Calculated properties

formula, space group, case, experiment, functional, formation energy [eV per atom]
Dy2 Eu3 Si3, #42, -, -, r2SCAN, -0.63
Ge1 Rh2 S5, #10, -, -, r²SCAN+rVV10, -0.60
Au3 La1 Zn5, #11, -, -, r2SCAN, -0.46
Ag4 Ni1 Pa1, #5, -, -, r2SCAN, -0.07
rhombohedral graphite (C), -, no spin, "C (diamond, Fd-3m): formation enthalpy = 1.895 kJ/mol (298 K, relative to graphite)", r²SCAN+rVV10, 0.00
AgAs15O40, C2, -, -, r2SCAN, -1.08
defect zincblende Si3P4, -, -, -, r²SCAN+rVV10, -0.15
trogtalite (CoSe2), -, -, "formation enthalpy = -0.32 eV/atom (298.15 K, from cell measurements at 343 to 431 K, electrochemical cell)", r²SCAN+rVV10, -0.36